Cu (Fm-3m, #225) (under (111)[1-10] shear, all other stress components relaxed) was studied in RPBE, where its true shear stress (at 17.5% shear strain) equals 2.01 GPa.
Within r2SCAN+rVV10, HBr/zb-ZnS(110) (clean) (non-dissociative adsorption, θ = 0.82 nm⁻²) (remark: at best metastable, as a reacted form is lower in r2SCAN+rVV10) is found to have a net Bader charge on the adsorbate of 0.05 e and a vacuum level shift on adsorption of -0.42 eV.
An O atom (bonded to C, and to Ti of the surface) of intact adsorbed CoCp(CO)2 on bare, unpassivated (101) surface of the anatase polymorph of TiO2 (adsorbed at a surface density of 0.86 × 10¹⁴ per cm²) was studied in PBEsol ΔSCF on r2SCAN+rVV10 geometries (remark: not checked against measurements), where its core-level O 1s binding-energy shift (relative to O bonded to C in gaseous CoCp(CO)2) equals -0.21 eV.
C14 YOs2 (P63/mmc) was studied in TASK (remark: not checked against measurements; the lattice has imaginary phonons at 295 K in one or more functionals), where its ballistic conductance per area (across the (0001) plane) equals 0.801 ×10¹⁵ S/m², its ballistic conductance per area (across the (10-10) plane) equals 0.588 ×10¹⁵ S/m², its ballistic conductance per area (across the (11-20) plane) equals 0.598 ×10¹⁵ S/m², its ballistic conductance per area (across the (10-11) plane) equals 0.688 ×10¹⁵ S/m² and its ballistic conductance per area (mean over all planes) equals 0.703 ×10¹⁵ S/m².
Within r2SCAN-D4//ωB97X-D3(BJ), the gas-phase dissociation TiCl3(dmae) → TiCl3 + dmae (dmae: 2-dimethylaminoethoxo) (remark: not checked against measurements) is found to have a bond dissociation energy at 0 K of 4.33 eV.
A pair made of Sn at the In position and the As vacancy in CuAu-I ordered InGaAs2 (P-4m2, #115) (In and Ga in alternate (001) planes (the real alloy is mostly random), charge 0, atom: In with 3 As at 2.71 to 2.93 Å, 1 Ga at 2.90 Å and 1 Sn at 3.23 Å, 1.8 Å from the defect) was studied in r²SCAN, where its Bader charge of In (ground state) equals 0.55 e and its change in the Bader charge of In (from the perfect crystal) equals -0.16 e.
Interstitial Cu in zinc-blende SiGe (chemically ordered alloy, total spin moment of 0 μ_B in the +1 charge state and 1 μ_B in the 0 charge state) was studied in r²SCAN (remark: such energies were too low in their lab check), where its vertical emission energy if radiative (electron capture at charge +1) equals 0.20 eV, its vertical photoionization energy (electron release from charge 0) equals 0.23 eV, its vertical emission energy if radiative (hole capture at charge 0) equals 0.55 eV and its vertical photoionization energy (hole release from charge +1) equals 0.58 eV.
Within rev-vdW-DF2, the reaction MoCl5* + H* → MoCl4* + HCl* on Si-terminated Mo3Si(110) precovered with 14.8 H per nm² (1.35 nm² cell) (remark: this method missed its lab check on clean surfaces' barriers; the layer rearranges into a higher form than its reference, and a lower one may exist; only an estimate, as no saddle converged) is found to have an activation barrier from the separately adsorbed reactants of 1.36 eV.
single H atom on the Ru(0001) surface bearing 1.9 CH3C5H4 per nm² (surface cell area 1.59 nm²) was studied in rev-vdW-DF2, where its net Bader charge on the adsorbate equals -0.28 e, its work function change on adsorption equals 0.03 eV and its highest harmonic wavenumber of the adsorbate equals 1102 cm-1.
A Si atom (bonded to 4 O at 1.61 to 1.67 Å; 4.1 Å from the defect's centre; 1.2 Å into the amorphous SiO2 from the interface) at an O vacancy with added N (charge +5; 0.9 Å into the amorphous InGaZnO4 from the interface) in a stack of amorphous SiO2 on amorphous InGaZnO4 was studied in r2SCAN ΔSCF on HSE06 geometries (remark: atoms' shifts narrowly missed their lab check; one small model of the interface; includes a wider rearrangement of the stack; an unsure alignment; atoms move off their sites; the frozen core made Si's shifts 12% too large in test molecules), where its core-level Si 2p binding-energy shift (relative to the mean line inside the amorphous SiO2 without the defect) equals 0.79 eV.
Interstitial O in rhombohedral Bi2Te3 (R-3m, #166) was studied in r2SCAN+rVV10 with HSE06 band edges (remark: a lower state may be missing; spin-orbit coupling matters here, and is left out; this method missed its lab check), where its transition level above valence band (0/-2) equals 0.50 eV and its transition level below conduction band (0/-2) equals 0.34 eV.
Within RPBE on r2SCAN geometries, Sn_{i} diffusion in C1 Hf1 (Fm-3m, #225) (remark: not checked against measurements) is found to have a migration barrier (in all three dimensions) of 3.54 eV, a solution energy at the highest saddle (against bulk Sn) of 13.26 eV, an energy of the true interstitial above the lowest form, where it takes a host atom's site of 2.01 eV and a migration barrier as a true interstitial, never resting on a host atom's site of 1.52 eV.
A pair made of Al at the Y position and Ge at the Y position in cubic Y2O3 (Ia-3, #206) (charge -1, on the Y site with 6 O at 2.25 to 2.33 Å and the Y site with 6 O at 2.28 Å, atom: O with 1 Al at 1.80 Å and 2 Y at 2.28 to 2.40 Å, 1.8 Å from the defect) was studied in r2SCAN ΔSCF (remark: such values missed their lab check), where its core-level O 1s binding-energy shift (relative to the perfect crystal) equals -0.75 eV, its initial-state part of the O 1s shift (relative to the perfect crystal) equals -0.81 eV and its final-state (screening) part of the O 1s shift (relative to the perfect crystal) equals 0.06 eV.
Mn diffusion by exchange with a vacancy in Ni2 Si1 (Pnma, #62) (replacing nickel, paired with a nickel vacancy, b the shortest and c the longest axis) was studied in RPBE on r2SCAN geometries (remark: not checked against measurements), where its solute-vacancy binding energy (positive if they attract) equals 0.16 eV.
a single aluminum adatom supported on monolayer ZrS2 in the 1T phase was studied in rev-vdW-DF2 (remark: the same calculation in r2SCAN+rVV10 missed its lab check on barriers), where its hopping diffusion barrier in the easiest direction equals 0.187 eV.
A pair made of C at the Al position and Y at the Al position in alpha-Al2O3 (R-3c, #167) (charge -1, C1 symmetry, local vibrational mode: the highest of 2 found about its light atoms) was studied in HSE06 at r2SCAN's lattice (remark: its lab check passed, but had no case like this; the structure may be metastable in r2SCAN), where its harmonic wavenumber equals 1043 cm-1.